Simulation summary

DFT-r2SCAN predicts that orthorhombic iron tetraboride ((001)-plane biaxial strain: +3%, cell clamped out of plane) has an electronic density of states near the Fermi level (within about 0.2 eV) of 0.383 states/eV per atom, an energy difference ΔE with respect to the unstrained lattice of 29.11 meV atom⁻¹ and a mean biaxial stress (tension positive) of 20.67 GPa.
r2SCAN+D3(BJ) gives WSn₂S₄Se₂ (P6̄m2) (lattice parameters set to WMo₂S₄Se₂ values) an electronic density of states near the Fermi level (within about 0.2 eV) of 0.135 states/eV per atom.
DFT-PBEsol predicts that In₅As₂Sb₃ (Immm) has an electronic density of states near the Fermi level (within about 0.2 eV) of 0.602 states/eV per atom.
DFT-r2SCAN gives BaAgCuAs₂ (P4/nmm) an electronic density of states near the Fermi level (within about 0.2 eV) of 0.430 states/eV per atom.
HISS+SOC predicts that YFeIrSi2 (I-4m2) (-2% biaxial strain in the (001) plane) has an electronic density of states near the Fermi level (within about 0.2 eV) of 0.266 states/eV per atom, an energy difference ΔE with respect to the unstrained lattice of 14.77 meV atom⁻¹ and a mean biaxial stress (tension positive) of -7.853 GPa.
DFT (LDA) predicts that ZrTi5AlAs2 (Amm2) has an electronic density of states near the Fermi level (within about 0.2 eV) of 0.459 states/eV per atom.
DFT-PBEsol predicts that NiAuCu₃In (P3m1) has an electronic density of states near the Fermi level (within about 0.2 eV) of 0.421 states/eV per atom.
DFT-HSE06 gives Lu₃O (P6₃/mcm) (+0.8% biaxial strain parallel to (101̄0)) an electronic density of states near the Fermi level (within about 0.2 eV) of 0.624 states/eV per atom, an energy difference ΔE with respect to the unstrained lattice of 1.155 meV atom⁻¹ and a mean biaxial stress (tension positive) of 1.078 GPa.
vdW-DF-cx predicts that Ta₂MoSe₄Te₂ (P6̄m2) has an electronic density of states near the Fermi level (within about 0.2 eV) of 0.732 states/eV per atom.
DFT-HSE06 gives Y2BiO2 (I4/mmm) (+3.6% uniaxial strain along [100], other dimensions held) an electronic density of states near the Fermi level (within about 0.2 eV) of 0.111 states/eV per atom.
DFT-PBEsol gives K2TaBr6 (Fm-3m) (-0.75% biaxial strain in the (001) plane) an electronic density of states near the Fermi level (within about 0.2 eV) of 0.862 states/eV per atom, an energy difference ΔE with respect to the unstrained lattice of 0.257 meV atom⁻¹ and a mean biaxial stress (tension positive) of -0.174 GPa.
r2SCAN+rVV10 predicts that SnNS3 (R-3) (-2.4% uniaxial strain along [11-20]) has an electronic density of states near the Fermi level (within about 0.2 eV) of 0.219 states/eV per atom, an energy difference ΔE with respect to the unstrained lattice of 0.709 meV atom⁻¹ and a uniaxial normal stress (compression negative) of -0.506 GPa.
DFT-HSE06 predicts that UCoGa₅ (P4/mmm) ((001)-plane biaxial strain: +1.5%, cell clamped out of plane) has an electronic density of states near the Fermi level (within about 0.2 eV) of 0.337 states/eV per atom, an energy difference ΔE with respect to the unstrained lattice of 6.135 meV atom⁻¹ and a mean biaxial stress (tension positive) of 3.817 GPa.
AM05 predicts that Mo₂VN (P6₃/mmc) has an electronic density of states near the Fermi level (within about 0.2 eV) of 0.781 states/eV per atom.
DFT (LDA) gives WC2 (R-3m) an electronic density of states near the Fermi level (within about 0.2 eV) of 0.247 states/eV per atom and a mean Fermi velocity ⟨vF⟩ of 9.857 10⁵ m/s.
rSCAN gives RhAl₃ (P6₃/mmc) an electronic density of states near the Fermi level (within about 0.2 eV) of 0.175 states/eV per atom.
vdW-DF2 predicts that ScNiGa (P-62m) (-1.5% uniaxial strain along [1-100]) (remark: doubtful) has an electronic density of states near the Fermi level (within about 0.2 eV) of 0.735 states/eV per atom.
WC predicts that La2PdAs2 (P63/mmc) (at 1 GPa) has an electronic density of states near the Fermi level (within about 0.2 eV) of 0.233 states/eV per atom.
WC predicts that HfZr₃Ni₂Ge₂Si₂ (Cm) (P = 10 GPa) has an electronic density of states near the Fermi level (within about 0.2 eV) of 0.559 states/eV per atom.
DFT-PBEsol gives Ti₅Mo₃ (P4/mmm) (-2.25% strain along the [001] axis, no transverse cell relaxation) an electronic density of states near the Fermi level (within about 0.2 eV) of 1.548 states/eV per atom, an energy difference ΔE with respect to the unstrained lattice of 4.962 meV atom⁻¹ and a uniaxial normal stress (compression negative) of -4.673 GPa.
DFT (LDA) predicts that MnFe₂MgN (P4/mmm) (+2% biaxial strain parallel to (001)) has an electronic density of states near the Fermi level (within about 0.2 eV) of 0.917 states/eV per atom, a spin polarization near EF of -11.97 %, a largest local magnetic moment (spin contribution) of 1.209 μB, a magnetocrystalline anisotropy energy (MAE, easy axis positive) of -0.039 meV atom⁻¹, a uniaxial magnetocrystalline anisotropy constant Ku (positive for easy axis) of -0.602 MJ/m³ and an orbital moment m_orb of the most strongly magnetic element of 0.024 μB.
DFT-PBEsol predicts that BaSrMnZn₂As₂O₂ (I4mm) (+0.5% biaxial strain parallel to (001)) has an electronic density of states near the Fermi level (within about 0.2 eV) of 0.356 states/eV per atom, a spin polarization near EF of -74.18 %, a largest local magnetic moment (spin contribution) of 3.971 μB, an energy difference ΔE with respect to the unstrained lattice of 0.371 meV atom⁻¹ and a mean biaxial stress (tension positive) of 0.677 GPa.
DFT (LDA) gives YIrAl (P6̄2m) (lattice parameters set to UIrAl values) an electronic density of states near the Fermi level (within about 0.2 eV) of 0.744 states/eV per atom.
DFT-r2SCAN predicts that Mo₂Co₃Al (Cmmm) has an electronic density of states near the Fermi level (within about 0.2 eV) of 0.701 states/eV per atom.